Calculated properties

Calculations on InSn3Bi in P21/m with DFT (PBEsol) yield a formation energy of 0.01 eV/atom. With DFT (PBEsol), we obtain for Sr₃Al₂SnO₉ in P3̄m1 a formation energy of -2.55 eV/atom.